monoclinic zirconium(IV) oxide [P21/c, monoclinic], defect pair of a N atom occupying an O lattice site and a Nb atom occupying a Zr lattice site (N_O–Nb_Zr), charge +1, spin 1/2, on the O site with 3 Zr at a mean 2.09 Å, about C1 symmetry, nucleus: Zr with 6 O at 2.03 to 2.27 Å and 1 N at 2.25 Å, 2.25 Å from the atom with the most spin by r2SCAN on HSE06 geometries (remark: not checked against measurements; this charge is never the stable one) -> quadrupolar coupling constant of ⁹¹Zr -26.6 MHz